crystal & case & functional & remark & base-10 logarithm of the uptake rate on Mo(110) relative to SiO$_{2}$ at 250 °C & base-10 logarithm of the uptake rate on Mo(110) relative to SiO$_{2}$ at 400 °C & base-10 logarithm of the uptake rate on Mo(110) relative to SiO$_{2}$ at 550 °C \\
\hline
clean Mo(110) compared with amorphous SiO$_{2}$ with an OH density of 4.1 nm⁻² & initial uptake of MoCl5 after the inhibitor pentanenitrile (100 Pa; a layer with a one-molecule gap in each cell wherever it stays), precursor at 10 Pa & transition-state theory on optB88-vdW//r2SCAN+rVV10 (no better than guessing on published processes) & r2SCAN+rVV10 missed its lab check on sticking probabilities; first steps on ideal surfaces, not a film's selectivity; one patch of a glass that a learned potential made; the slab has a lower form; this approach missed its lab check on selectivity; uptake on Mo(110) may be too high; uptake on SiO2 may be too low & 0.0 & 0.4 & 1.0 \\